Calculated properties

1. amorphous phase of In-Ga-Zn-O with 10:1:1 cation stoichiometry, O atom (bonded to 3 In and 1 Zn; 3.09 Å from the defect) at interstitial H (charge -1; as H on metal; nearest metals Zn at 1.8 Å, In at 2.0 Å, In at 2.1 Å, Zn at 3.2 Å and In at 3.3 Å): r2SCAN meta-GGA (remark: such values missed their lab check; a learned potential made the glass; usually not the lowest form at this charge) oxygen-17 quadrupolar coupling C_Q -1.39 MHz, asymmetry parameter η of the electric field gradient tensor 0.64
2. non-crystalline InGaZnO4 formed by cooling at 270 kelvin per picosecond, O atom (neighbours Zn at 1.98 Å (which has 4 O), Zn at 1.98 Å (5 O), In at 2.08 Å (4 O), Zn at 2.19 Å (4 O); 3.14 Å from the defect) at an O vacancy holding one H (charge -1; as H on metal; the missing O was bonded to 2 In and 1 Ga; nearest metals Ga at 1.6 Å, In at 2.1 Å, In at 2.7 Å, Ga at 3.5 Å and Ga at 3.6 Å): HSE06 on r2SCAN geometries (remark: such values missed their lab check; a learned potential made the glass; it may ionize in a larger cell; metals trap two of the electrons, and in HSE06 such forms are almost never as stable as charge +1) oxygen-17 quadrupolar coupling C_Q -3.40 MHz, asymmetry parameter η of the electric field gradient tensor 0.62
3. amorphous In-Ga-Zn oxide (In:Ga:Zn = 4:2:3), O atom (bonded to 3 In and 1 Zn; 2.67 Å from the defect) at interstitial H (charge -1; as H on metal; nearest metals In at 1.7 Å, In at 2.1 Å, Zn at 2.9 Å, Ga at 3.0 Å and In at 3.1 Å): LAK on r2SCAN geometries (remark: such values missed their lab check; a learned potential made the glass; usually not the lowest form at this charge) oxygen-17 quadrupolar coupling C_Q -2.09 MHz
4. amorphous indium zinc oxide with an atomic In:Zn ratio of 1:5, O atom (bonded to 4 Zn at 1.94 to 2.36 Å), defect-free, quenched sample 1: HSE06 on r2SCAN geometries (remark: such values missed their lab check; a learned potential made the glass) oxygen-17 quadrupolar coupling C_Q -2.47 MHz
5. amorphous phase of In-Ga-Zn-O with 3:2:1 cation stoichiometry, O atom (bonded to 3 In and 1 Zn at 1.89 to 2.44 Å), defect-free, quenched sample 2: LAK on r2SCAN geometries (remark: such values missed their lab check; a learned potential made the glass) oxygen-17 quadrupolar coupling C_Q 3.64 MHz
6. amorphous In-Ga oxide (In:Ga = 2:1), O atom (bonded to 4 In; 3.26 Å from the defect) (the higher in coupling of 2 such) at interstitial H (charge +1; as a hydroxyl; nearest metals In at 2.4 Å, In at 2.6 Å, In at 2.7 Å, In at 2.7 Å and Ga at 2.9 Å): r2SCAN meta-GGA (remark: such values missed their lab check; a learned potential made the glass) oxygen-17 quadrupolar coupling C_Q -1.94 MHz, asymmetry parameter η of the electric field gradient tensor 0.82
7. amorphous phase of In-Ga-Zn-O with 1:1:2 cation stoichiometry, O atom (bonded to 3 Zn; to 4 Zn without the defect; 3.40 Å from the defect) at interstitial H (charge +1; as a hydroxyl; nearest metals Zn at 2.2 Å, Zn at 2.4 Å, Zn at 2.5 Å, Ga at 2.5 Å and In at 2.7 Å): LAK on r2SCAN geometries (remark: such values missed their lab check; a learned potential made the glass) oxygen-17 quadrupolar coupling C_Q 2.81 MHz
8. amorphous In-Ga oxide (In:Ga = 1:5), O atom (bonded to 2 In and 1 Ga; 3.49 Å from the defect) at interstitial H (charge -1; as H on metal; nearest metals Ga at 1.5 Å, Ga at 2.8 Å, Ga at 3.1 Å, Ga at 3.3 Å and In at 3.4 Å): LAK on r2SCAN geometries (remark: such values missed their lab check; a learned potential made the glass; usually not the lowest form at this charge) oxygen-17 quadrupolar coupling C_Q 3.06 MHz
9. amorphous phase of In-Ga-Zn-O with 3:1:2 cation stoichiometry, O atom (bonded to 2 In and 1 Zn; 3.42 Å from the defect) at interstitial H (charge +1; as a hydroxyl; nearest metals In at 2.5 Å, Zn at 2.5 Å, Zn at 2.5 Å, Ga at 2.7 Å and Ga at 3.0 Å): LAK on r2SCAN geometries (remark: such values missed their lab check; a learned potential made the glass) oxygen-17 quadrupolar coupling C_Q 5.76 MHz
10. amorphous In-Ga-Zn oxide (In:Ga:Zn = 5:1:3), O atom (bonded to 2 In, 1 Ga and 1 Zn; 2.93 Å from the defect) at interstitial H (charge -1; as a hydroxyl; nearest metals Zn at 2.3 Å, Zn at 2.6 Å, Zn at 2.6 Å, In at 2.7 Å and Ga at 3.0 Å): LAK on r2SCAN geometries (remark: such values missed their lab check; a learned potential made the glass; it may ionize in a larger cell; metals trap two of the electrons, and in HSE06 such forms are almost never as stable as charge +1; the sign means little, as η is near 1) oxygen-17 quadrupolar coupling C_Q 1.57 MHz
11. amorphous phase of In-Ga-Zn-O with 2:2:1 cation stoichiometry, O atom (bonded to 3 In; 2.17 Å from the defect) at interstitial H (charge +1; as a hydroxyl; nearest metals Zn at 2.3 Å, In at 2.5 Å, Zn at 2.6 Å, In at 2.6 Å and In at 2.8 Å): HSE06 on r2SCAN geometries (remark: such values missed their lab check; a learned potential made the glass) oxygen-17 quadrupolar coupling C_Q 5.42 MHz
12. amorphous In-Ga-Zn oxide (In:Ga:Zn = 3:1:1), O atom (bonded to 3 In at 2.01 to 2.15 Å), defect-free, quenched sample 4: r2SCAN meta-GGA (remark: such values missed their lab check; a learned potential made the glass) oxygen-17 quadrupolar coupling C_Q 5.70 MHz, asymmetry parameter η of the electric field gradient tensor 0.57
13. amorphous phase of In-Ga-Zn-O with 2:1:1 cation stoichiometry, O atom (bonded to 2 In, 1 Ga and 1 Zn; 3.19 Å from the defect) at interstitial H (charge -1; as a hydroxyl; nearest metals Ga at 2.4 Å, Zn at 2.5 Å, In at 2.6 Å, Zn at 2.7 Å and Ga at 3.1 Å): LAK on r2SCAN geometries (remark: such values missed their lab check; a learned potential made the glass; metals trap two of the electrons, and in HSE06 such forms are almost never as stable as charge +1; includes a lasting rearrangement of the glass) oxygen-17 quadrupolar coupling C_Q 2.02 MHz
14. amorphous indium zinc oxide with an atomic In:Zn ratio of 2:1, O atom (bonded to 3 In at 2.14 to 2.18 Å), defect-free, quenched sample 2: HSE06 on r2SCAN geometries (remark: such values missed their lab check; a learned potential made the glass) oxygen-17 quadrupolar coupling C_Q 3.31 MHz
15. amorphous indium gallium oxide with an atomic In:Ga ratio of 1:2, O atom (bonded to 1 In and 2 Ga at 1.81 to 2.28 Å), defect-free, quenched sample 1: r2SCAN meta-GGA (remark: such values missed their lab check; a learned potential made the glass) oxygen-17 quadrupolar coupling C_Q 6.06 MHz, asymmetry parameter η of the electric field gradient tensor 0.42
16. In2O3 in the amorphous state, O atom (bonded to 4 In; 3.20 Å from the defect) at an O vacancy holding one H (charge +1; as H on metal; the missing O was bonded to 4 In; nearest metals In at 1.9 Å, In at 2.2 Å, In at 2.3 Å, In at 2.5 Å and In at 3.7 Å): HSE06 on r2SCAN geometries (remark: such values missed their lab check; a learned potential made the glass) oxygen-17 quadrupolar coupling C_Q -2.15 MHz